{"formula": "AlCl3 adsorbed on a free sheet of graphene", "case": "coverage 0.77 per nm², intact", "xc": "r²SCAN+rVV10", "shortest nonbonded distance from adsorbate Al to surface C [Å]": 2.92, "largest change in Al-Cl bond length on adsorption [Å]": 0.014}